Computed values

| Formula | System | Method | Remark | Result |
|---|---|---|---|---|
| selenium-doped InSb (F-43m) with a dopant concentration of 4.5×10²⁰ atoms/cm³ (3.12% of the antimony replaced) | r2SCAN+rVV10-optimized lattice of the undoped material, ordered uncharged dopants | r2SCAN | not checked against measurements | change in the Fermi level's height above the CBM on including SOC (rigid bands of the undoped host filled with as many electrons) -0.122 eV |
| amorphous In-Ga mixed oxide with a molar In-to-Ga ratio of 2:1 | H atom (neighbours Ga at 1.74 Å (which has 3 O), In at 2.08 Å (5 O), In at 2.34 Å (5 O); nearest O at 2.61 and 2.75 Å) at an O vacancy holding two H (charge +2; as one H on metal and a hydroxyl; the missing O was bonded to 2 In and 1 Ga; nearest metals Ga at 1.9 Å, In at 2.2 Å, In at 2.2 Å, In at 3.4 Å and In at 3.7 Å) | r2SCAN | such values missed their lab check, which had only other elements; a learned potential made the glass | quadrupolar coupling C_Q(²H) 0.045 MHz; η (EFG) 0.48 |
| perovskite PbTiO3 with 6 Ti replaced by Zr in a supercell of 8 formula units | stress-free SQS, single configuration, sp. gr. Cc, pseudocubic c ≥ b ≥ a | PBEsol on r²SCAN+rVV10 geometries | not checked against measurements | mean Z*aa(Pb) 3.58 e; average Born dynamical charge of Pb along b 3.58 e; mean Born effective charge Z*cc of Pb 3.45 e; mean Z*aa(Zr) 5.93 e; average Born dynamical charge of Zr along b 5.93 e; mean Born effective charge Z*cc of Zr 5.87 e |
| stack of two antiparallel MgCl2 monolayers slipping from the AbC AcB to the AbC BaC stacking sequence | stacking notation starts at the bottom, capitals mark anions | LDA | not checked against measurements; the LDA lacks long-range dispersion | interlayer cohesive energy 6.59 meV Å⁻² |
| bare a-HfO2 surface | O atom (in C5H7O2; bonded to C, and to Hf of the surface; one of 2 alike) of reacted acetylacetone (enol) (split into C5H7O2 (on Hf) and H (on O)), coverage 0.84 × 10¹⁴ cm⁻² | HSE06 ΔSCF on r²SCAN+rVV10 geometries | its lab check passed, but had no case like this; one small patch, and a learned potential made the glass; other products may be lower | O 1s core ionization energy (relative to the vacuum level of the surface with no adsorbate, calibrated using one experimental peak) 537.59 eV; O 1s chemical shift referenced to the substrate's own O 1s line 1.97 eV |
| bare MgO(100) slab | recoil ejection of Mg from the surface, kicked atom Mg (5 Mg-O bonds to the surface, height 0.04 Å below the highest atom), launched at 50° to the outward surface normal, azimuth random among open directions, cell area 1.41 nm², 0 K | r2SCAN | - | mean length of its Mg-O bonds to the surface before the kick 2.10 angstrom; net atomic charge from Bader analysis of the Mg atom about to be kicked 1.67 e; mean Bader charge on the bonded O neighbors before the kick -1.67 e |
| surface reaction NH3(ads) → NH2(ads) + H(ads) on Rh(211) precovered with 1.7 ethylcyclopentadienyl groups per nm² | A = 1.78 nm² | optB88-vdW//rev-vdW-DF2 | the same calculation in rev-vdW-DF2 missed its lab check on clean surfaces' barriers; any barrier to entering the layer is left out | transition-state energy referenced to the vapour-phase reactant 0.02 eV |
| the reaction SiI2OH* → SiIOH* + I* on Si-terminated hexagonal MoSi2(10-11) | - | optB88-vdW//rev-vdW-DF2 | the same calculation in rev-vdW-DF2 missed its lab check; the barrier may be too low, as DFT didn't follow the whole path | intrinsic activation energy of the surface step, from the adsorbed reactant 0.13 eV |
| SrO-ended tetragonal SrTiO3(001) after HCl adsorption at 2.5 per nm² on the bare surface | cell area 1.21 nm² | HSE06//r²SCAN+rVV10 | - | vacuum level shift relative to the unmodified surface, referenced to the electrostatic potential deep in the slab 2.93 eV |
| zinc-blende GaSb | pair made of a Ga antisite on the Sb site and a Sb vacancy (Ga_Sb–V_Sb), ground-state configuration in each charge state | DD-r²SCAN | not checked against measurements | relaxation volume in charge state 0 -23.5 Å³; lower bound over defect orientations of the formation energy change per unit tensile biaxial strain in the (001) plane, defect charge 0 50 meV/%; max. slope of formation energy vs. (001) biaxial tensile strain across orientational variants of the defect, charge 0 132 meV/%; dE_f/dε for uniaxial stress ∥ [110] (ε > 0 in tension, q = 0, min. over orientations) -9 meV/%; strain sensitivity of the defect formation energy under [110] uniaxial tensile stress, signed maximum over orientations (q = 0) 137 meV/% |
| borosilicate glass (BSG) with 4 B atoms per 15 Si atoms (Si30B8O72 cell) | reaction Si-O + HCl → Si-Cl + H-O of one molecule with one Si-O bond, at one 1.63 Å bond picked for a low product, with the attacked Si bonded to 4 O, and the leaving O to 1 B and 1 Si at an angle of 137° to the bond, in the product | r²SCAN+rVV10 | the glass is a bond-switching model | Si(attacked)–O(leaving) distance 3.04 angstrom; internuclear distance r between the attacked silicon and the chlorine of the attacking molecule 2.05 angstrom; internuclear distance r from the transferred H to the Cl of the attacking molecule 2.23 angstrom; leaving O–transferred H separation 0.97 angstrom |
| the reaction CH3CCH3* → CH3CCH2* + H* on Al-terminated NiAl(100) | - | harmonic transition-state theory on RPBE//rev-vdW-DF2 | - | log10 of the forward rate coefficient in s⁻¹ at 200 °C 3.2; log10 of the forward rate coefficient in s⁻¹ at 300 °C 5.0; log10 of the forward rate coefficient in s⁻¹ at 400 °C 6.2; log10(k_rev/s⁻¹) at 300 °C, per site at unit coverages 1.9 |